compound  symmetry  theory  formation energy [eV atom⁻¹]
trigonal disodium hexafluorotitanate  P321, trigonal  r²SCAN  -3.47
hexagonal Ba2Au3Sn6  P-62m, hexagonal  r²SCAN  -0.47
monoclinic Sm2YIn3Te6  C2/m, monoclinic  r2SCAN+rVV10  -1.15
Tl3PaTe4  Cmmm  r2SCAN+rVV10  -0.62